DFT results

DFT-PBEsol predicts that CoWHf [Fmmm, #69] ((100)-plane biaxial strain: +0.75%) has a longest Co bond length in the first coordination shell of 2.615 Å and a strain perpendicular to the (100) plane of -0.651 %.

MACE-MPA-0 (machine-learned potential) predicts that ordered Sn₀.₅Si₀.₅O₂ [Cmmm, #65] ((100)-plane biaxial strain: -4.5%) has a lowest optical phonon frequency at Γ (imaginary shown as negative) of 120.1 cm⁻¹.

DFT (LDA) predicts that Al₂Mg [Fd3̄m, #227] (+1.5% biaxial strain parallel to (001), zero out-of-plane strain) has a mean density of states in a window of roughly ±0.2 eV centred on EF of 0.358 states/eV per atom.

DFT-r2SCAN predicts that Nb₂O₃Se [P3m1, #156] has a calculated energy band gap of 0.0 eV.

DFT-PBEsol gives PbTi₃ [P6₃/mmc, #194] ((0001)-plane biaxial strain: +3.6%) a mean atomic volume of 19 Å^3/atom.

HSE03 gives a 2D form of ScSbSeTe₂ (remark: doubtful) a CBM depth below vacuum of 3.5 eV.

r2SCAN+D4 predicts that GaBNAs [P-6m2] has a lowest optical phonon frequency at Γ (imaginary shown as negative) of 47.79 cm⁻¹.

DFT-PBEsol gives a 2D form of ScTeCl (+2% in-plane biaxial strain) (remark: without LO-TO splitting) an ω_max(Γ) of 287 cm⁻¹.

DFT-PBEsol predicts that WCuPb₂O₆ [I4/m, #87] (uniaxial strain ε = +2% along [001]) has a net spin moment of 0.1 Bohr magnetons per atom.

DFT-PBEsol gives PdHfGe [P4/nmm, #129] a mean atomic volume of 18 Å^3/atom.

Experiment gives GaP (F-43m) a formation enthalpy of -103.8 kJ/mol (from red phosphorus). DFT-PBEsol predicts that zinc-blende GaP [F-43m] has an enthalpy of formation of -0.4 eV atom⁻¹.

PBEsol+D3(BJ) predicts that ZnMg₆S₇ [R3̄m, #166] has a directional harmonic mean hole mass ⟨1/mh*⟩⁻¹ of 0.841 m₀.